An Al atom (in AlCl2; bonded to 2 Cl, and to 2 O of the surface) of the adsorbed product of the step O-H* + AlCl3 → O-AlCl2* + HCl on hydroxylated wurtzite ZnO(10$\bar{1}$0) (OH_t 3.0 nm⁻², OH_br 3.0 nm⁻², H$_2$O 3.0 nm⁻²) (coverage 0.75 per nm²) was studied in r²SCAN+rVV10 (remark: the product may have lower forms), where its Al-Cl bond distance equals 2.14 angstrom, its shortest Al–O_surf bond distance equals 1.76 angstrom, its longest adsorbate–surface Al–O bond equals 1.79 angstrom and its height relative to the topmost heavy atom of the surface before adsorption equals 0.2 angstrom.